{"formula": "added Sn atom in a-Ta₄₀W₃₅Si₂₅", "case": "atom relaxed after insertion at the largest voids, unweighted mean over sites", "xc": "r²SCAN", "remark": "this method missed its lab check; a learned potential made the glass; an estimate, as the glass settled further at some sites; single hops understate the barrier to diffusion", "insertion energy at the transition state of the easiest hop, with respect to bulk Sn [eV]": 3.74}
{"formula": "added Y atom in a-Ta₃₆Si₁₄N₅₀", "case": "atom relaxed after insertion at the largest voids, unweighted mean over sites", "xc": "r²SCAN", "remark": "this method missed its lab check; a learned potential made the glass; the glass settled further at some sites; other atoms move most in some hops; an estimate, as the glass settled further at some sites; single hops understate the barrier to diffusion", "insertion energy at the transition state of the easiest hop, with respect to bulk Y [eV]": 0.67}
{"formula": "an extra Rh atom in amorphous Ru46W28N26", "case": "relaxed from the largest voids, mean over sites", "xc": "r²SCAN", "remark": "this method missed its lab check; a learned potential made the glass; the glass settled further at some sites; an estimate, as the glass settled further at some sites; single hops understate the barrier to diffusion", "insertion energy at the transition state of the easiest hop, with respect to bulk Rh [eV]": 1.77}
{"formula": "an extra Bi atom in amorphous Ti37Al27C36", "case": "relaxed from the largest voids, mean over sites", "xc": "r²SCAN", "remark": "this method missed its lab check; a learned potential made the glass; other atoms move most in some hops; an estimate, as the glass settled further at some sites; single hops understate the barrier to diffusion", "insertion energy at the transition state of the easiest hop, with respect to bulk Bi [eV]": 3.42}
{"formula": "an extra In atom in amorphous TaN", "case": "relaxed from the largest voids, mean over sites", "xc": "r²SCAN", "remark": "this method missed its lab check; a learned potential made the glass; an estimate, as the glass settled further at some sites; single hops understate the barrier to diffusion", "insertion energy at the transition state of the easiest hop, with respect to bulk In [eV]": 5.47}
{"formula": "added Si atom in a-TaC", "case": "atom relaxed after insertion at the largest voids, unweighted mean over sites", "xc": "RPBE on r2SCAN geometries", "remark": "the same calculation in r2SCAN missed its lab check; a learned potential made the glass; the glass settled further at some sites; an estimate, as the glass settled further at some sites; single hops understate the barrier to diffusion", "insertion energy at the transition state of the easiest hop, with respect to bulk Si [eV]": 1.69}
{"formula": "added Ag atom in a-Ni₆₀Nb₄₀", "case": "atom relaxed after insertion at the largest voids, unweighted mean over sites", "xc": "r²SCAN", "remark": "not checked against measurements; a learned potential made the glass; other atoms move most in some hops", "insertion energy at the transition state of the easiest hop, with respect to bulk Ag [eV]": 3.15}
{"formula": "added Mo atom in a-Ta₅₀Si₂₀N₃₀", "case": "atom relaxed after insertion at the largest voids, unweighted mean over sites", "xc": "RPBE on r2SCAN geometries", "remark": "the same calculation in r2SCAN missed its lab check; a learned potential made the glass; the glass settled further at some sites; a lower path may be missing; an estimate, as the glass settled further at some sites; single hops understate the barrier to diffusion", "insertion energy at the transition state of the easiest hop, with respect to bulk Mo [eV]": 2.14}
{"formula": "added Ti atom in a-Pd₈₀Si₂₀", "case": "atom relaxed after insertion at the largest voids, unweighted mean over sites", "xc": "r²SCAN", "remark": "not checked against measurements; a learned potential made the glass; other atoms move most in some hops", "insertion energy at the transition state of the easiest hop, with respect to bulk Ti [eV]": -0.41}
{"formula": "added Y atom in a-TaC", "case": "atom relaxed after insertion at the largest voids, unweighted mean over sites", "xc": "RPBE on r2SCAN geometries", "remark": "the same calculation in r2SCAN missed its lab check; a learned potential made the glass; an estimate, as the glass settled further at some sites; the glass settled further at some sites; other atoms move most in some hops; single hops understate the barrier to diffusion", "insertion energy at the transition state of the easiest hop, with respect to bulk Y [eV]": 1.47}
{"formula": "added Hf atom in a-W₂C", "case": "atom relaxed after insertion at the largest voids, unweighted mean over sites", "xc": "PBEsol on r2SCAN geometries", "remark": "the same calculation in r2SCAN missed its lab check; a learned potential made the glass; an estimate, as the glass settled further at some sites; the glass settled further at some sites; other atoms move most in some hops; single hops understate the barrier to diffusion", "insertion energy at the transition state of the easiest hop, with respect to bulk Hf [eV]": 3.41}
{"formula": "added Ti atom in a-W₂C", "case": "atom relaxed after insertion at the largest voids, unweighted mean over sites", "xc": "r²SCAN", "remark": "this method missed its lab check; a learned potential made the glass; the glass settled further at some sites; other atoms move most in some hops; an estimate, as the glass settled further at some sites; some hops end in hardly any well; single hops understate the barrier to diffusion", "insertion energy at the transition state of the easiest hop, with respect to bulk Ti [eV]": 2.43}